According to a learned potential, on slabs that it relaxed and DFT didn't, K2Zn3Bi3 (P63/mcm) (face: (0 0 1)) has a weighted surface energy ⟨γ⟩ from the Wulff construction (slabs optimised with an ML potential, not with DFT) of 0.24 J m⁻², a relative area of the predominant {hkl} family on the equilibrium crystal shape (ECS), from MLIP-optimized slabs without DFT reoptimization of 91 %, a flatness of the Wulff construction from slabs optimized with a machine-learned interatomic potential and not with DFT of 1, an equilibrium morphology elongation (slabs optimised with an ML potential, not with DFT) of 1.02, a sphericity of the equilibrium crystal shape from slabs relaxed with a machine-learning potential rather than DFT of 0.91 and an A({001})/A<sub>total</sub> in the Wulff construction (slabs relaxed by MLIP only, not DFT) of 9 %.
At the a learned potential, on slabs that it relaxed and DFT didn't level, orthorhombic MgN<sub>3</sub>SrTa (Cmcm, no. 63) shows a weighted surface energy ⟨γ⟩ from the Wulff construction (slabs optimised with an ML potential, not with DFT) of 1.20 J m⁻², a relative area of the predominant {hkl} family on the equilibrium crystal shape (ECS), from MLIP-optimized slabs without DFT reoptimization of 42 %, a flatness of the Wulff construction from slabs optimized with a machine-learned interatomic potential and not with DFT of 1.43, an equilibrium morphology elongation (slabs optimised with an ML potential, not with DFT) of 1.22 and a sphericity of the equilibrium crystal shape from slabs relaxed with a machine-learning potential rather than DFT of 0.83.
According to a learned potential, on slabs that it relaxed and DFT didn't, orthorhombic AlInS<sub>4</sub>Si (I222, no. 23) has a weighted surface energy ⟨γ⟩ from the Wulff construction (slabs optimised with an ML potential, not with DFT) of 0.26 J m⁻², a relative area of the predominant {hkl} family on the equilibrium crystal shape (ECS), from MLIP-optimized slabs without DFT reoptimization of 30 %, a flatness of the Wulff construction from slabs optimized with a machine-learned interatomic potential and not with DFT of 1.05, an equilibrium morphology elongation (slabs optimised with an ML potential, not with DFT) of 4.57 and a sphericity of the equilibrium crystal shape from slabs relaxed with a machine-learning potential rather than DFT of 0.73.
According to a learned potential, on slabs that it relaxed and DFT didn't, hexagonal BLi (P6<sub>3</sub>/mmc, no. 194) has a weighted surface energy ⟨γ⟩ from the Wulff construction (slabs optimised with an ML potential, not with DFT) of 1.05 J m⁻², a relative area of the predominant {hkl} family on the equilibrium crystal shape (ECS), from MLIP-optimized slabs without DFT reoptimization of 83 %, a flatness of the Wulff construction from slabs optimized with a machine-learned interatomic potential and not with DFT of 1, an equilibrium morphology elongation (slabs optimised with an ML potential, not with DFT) of 3.16 and a sphericity of the equilibrium crystal shape from slabs relaxed with a machine-learning potential rather than DFT of 0.78.
According to a learned potential, on slabs that it relaxed and DFT didn't, 2H-CuAlO2 (P63/mmc) has a weighted surface energy ⟨γ⟩ from the Wulff construction (slabs optimised with an ML potential, not with DFT) of 1.52 J m⁻², a relative area of the predominant {hkl} family on the equilibrium crystal shape (ECS), from MLIP-optimized slabs without DFT reoptimization of 70 %, a flatness of the Wulff construction from slabs optimized with a machine-learned interatomic potential and not with DFT of 1, an equilibrium morphology elongation (slabs optimised with an ML potential, not with DFT) of 1.89 and a sphericity of the equilibrium crystal shape from slabs relaxed with a machine-learning potential rather than DFT of 0.88.
At the a learned potential, on slabs that it relaxed and DFT didn't level, K2Si2O5 (Ibam) shows a weighted surface energy ⟨γ⟩ from the Wulff construction (slabs optimised with an ML potential, not with DFT) of 0.64 J m⁻², a relative area of the predominant {hkl} family on the equilibrium crystal shape (ECS), from MLIP-optimized slabs without DFT reoptimization of 52 %, a flatness of the Wulff construction from slabs optimized with a machine-learned interatomic potential and not with DFT of 1.08, an equilibrium morphology elongation (slabs optimised with an ML potential, not with DFT) of 2.27 and a sphericity of the equilibrium crystal shape from slabs relaxed with a machine-learning potential rather than DFT of 0.83.
According to a learned potential, on slabs that it relaxed and DFT didn't, monoclinic Br<sub>4</sub>Nb<sub>3</sub>Se<sub>8</sub> (P2/m, no. 10) has a weighted surface energy ⟨γ⟩ from the Wulff construction (slabs optimised with an ML potential, not with DFT) of 0.21 J m⁻², a relative area of the predominant {hkl} family on the equilibrium crystal shape (ECS), from MLIP-optimized slabs without DFT reoptimization of 39 %, a flatness of the Wulff construction from slabs optimized with a machine-learned interatomic potential and not with DFT of 1.61, an equilibrium morphology elongation (slabs optimised with an ML potential, not with DFT) of 1.73 and a sphericity of the equilibrium crystal shape from slabs relaxed with a machine-learning potential rather than DFT of 0.82.
At the a learned potential, on slabs that it relaxed and DFT didn't level, trigonal Ba<sub>3</sub>Cr<sub>2</sub>Mn<sub>4</sub>O<sub>18</sub>Sr<sub>3</sub> (P321, no. 150) shows a weighted surface energy ⟨γ⟩ from the Wulff construction (slabs optimised with an ML potential, not with DFT) of 0.88 J m⁻², a relative area of the predominant {hkl} family on the equilibrium crystal shape (ECS), from MLIP-optimized slabs without DFT reoptimization of 57 %, a flatness of the Wulff construction from slabs optimized with a machine-learned interatomic potential and not with DFT of 1, an equilibrium morphology elongation (slabs optimised with an ML potential, not with DFT) of 1.64 and a sphericity of the equilibrium crystal shape from slabs relaxed with a machine-learning potential rather than DFT of 0.91.